Computed values

We ran AM05 on lead replacing aluminum (site 1 of 2) in In4Al2P3As3 [P3m1] (1 in 8) (remark: doubtful: the moment doesn't fit the electron count, so bands are partly filled on this k-mesh) and found that its total magnetic moment per cell is 0.556 μB and its max. atomic spin moment ms is 0.075 μB.

We ran GGA-PBEsol on chromium replacing vanadium in CaV2O5 [Pmmn] (1 in 8) (remark: not the ground state) and found that its total magnetic moment per cell is 9 μB and its max. atomic spin moment ms is 1.905 μB.

When indium replacing palladium in BaLa2PdO5 [P4/mbm] (1 in 4) is calculated with r2SCAN+rVV10, the total magnetic moment per cell is 1 μB and the max. atomic spin moment ms is 0.671 μB.

When neutral copper in an interstitial position in Zn7S4Te3 [R3m] (42-atom cell) is calculated with DFT-LDA (remark: doubtful), the total magnetic moment per cell is 0.000 μB and the max. atomic spin moment ms is 0.000 μB.

We ran DD-r2SCANH on a neutral aluminum vacancy (site 4 of 5) in Ga2Al5PAs6 [Cm] (28-atom cell) (remark: doubtful) and found that its total magnetic moment per cell is 0.500 μB and its max. atomic spin moment ms is 0.104 μB.

We ran PBEsol+SOC on niobium replacing antimony in SnSb2Te4 [R-3m] (1 in 8) (remark: doubtful: the moment doesn't fit the electron count, so bands are partly filled on this k-mesh) and found that its total magnetic moment per cell is 1.897 μB, its max. atomic spin moment ms is 1.190 μB and its largest absolute orbital contribution to an atom's magnetic moment is 0.090 μB.

When zirconium replacing cadmium in zincblende cadmium selenide [F-43m] (1 in 16) is calculated with r2SCAN+D3(BJ)-ATM (remark: doubtful: the moment doesn't fit the electron count, so bands are partly filled on this k-mesh), the total magnetic moment per cell is 1.83 μB and the max. atomic spin moment ms is 0.962 μB.

When silicon replacing cadmium in orthorhombic cadmium stannate (1 in 8) is calculated with HSE (remark: doubtful), the total magnetic moment per cell is 0.333 μB and the max. atomic spin moment ms is 0.215 μB.